Simulation summary

We ran GAM on substitutional I on the S site in HgTl4S2 [P-1] (site fraction 1/10) and found that its computed largest gap near E_F is 0.935 eV and its computed occupied-unoccupied gap is 0.000 eV.